Simulation summary

compound & space group & experiment & method & shear modulus [GPa] & Young's modulus [GPa] \\
\hline
intermetallic TmAgSn & F-43m & - & r2SCAN+rVV10 & 43 & 110 \\
intermetallic Fe2PdPt & P4/mmm & - & r2SCAN meta-GGA & 81 & 214 \\
CaLu3AlSiO9 & P21/c & - & r2SCAN meta-GGA & 75.1 & 191 \\
KAsS2 & Cc & - & r2SCAN+rVV10 & 11 & 27 \\
LaTe2S & I41/amd & - & r2SCAN+rVV10 & 26 & 65 \\
AlB2-type molybdenum diboride & - & MoB2 (phase not stated): Young's modulus = 569 GPa & r2SCAN meta-GGA & 171.6 & 435 \\
niobium manganese iron antimonide Nb3MnFe4Sb4 & P-43m & - & r2SCAN meta-GGA & 82 & 205 \\
SrCaCr(PO4)2 & P-1 & - & r2SCAN+U & 32 & 84 \\
Bi12PtIr15Sb5S15 & R3 & - & r2SCAN+rVV10 & 84 & 210 \\
Cu3Pd2PtO6 & Pmna & - & r2SCAN meta-GGA & 44 & 121 \\
Ca2AlSbO6 & P21/c & - & r2SCAN meta-GGA & 106 & 267 \\
CaAl2Si2-type BaCd2As2 & - & - & r2SCAN+rVV10 & 30 & 76 \\
W3Re2C2N & P-6m2 & - & DFT (PBEsol) & 228 & 576 \\
ZrSiO & P4/nmm & - & DFT (PBEsol) & 120 & 296 \\
GaMo2ReO8 & Cm & - & r2SCAN meta-GGA & 117 & 295 \\
silver nickel manganese oxide Ag2NiMnO4 & P2/m & - & r2SCAN+U & 44 & 121 \\
Na2In2Bi2Sb5As & Pmn21 & - & r2SCAN meta-GGA & 12 & 31 \\
strontium indium arsenide Sr3InAs3 & Pnma & - & r2SCAN+rVV10 & 26 & 65 \\
yttrium platinum rhodium oxide YPtRh2O6 & Cmmm & - & r2SCAN meta-GGA & 74 & 200 \\
BaGe2As2 & P42mc & - & r2SCAN meta-GGA & 31 & 78 \\
intermetallic NbW3 & Pm-3n & - & r2SCAN meta-GGA & 90 & 244 \\
PbBiFeTiO6 & R3 & - & r2SCAN+U & 43 & 113 \\
TlPbCuSiO4 & Pc & - & r2SCAN+U & 15 & 38 \\
barium tantalum oxide Ba2Ta2O7 & Cmcm & - & r2SCAN meta-GGA & 67 & 167 \\